First-principles data

Calculations on an N atom (bonded to 2 C and Zr) of intact adsorbed Zr(NMe2)4 on pristine TiN(100) (areal coverage of 0.86 per square nanometer) with r2SCAN ΔSCF on r2SCAN+rVV10 geometries (remark: not checked against measurements) yield an initial-state part of the N 1s shift (relative to N bonded to 2 C and Zr in gaseous Zr(NMe2)4, after adding the adsorbate-free surface's work function) of 0.07 eV.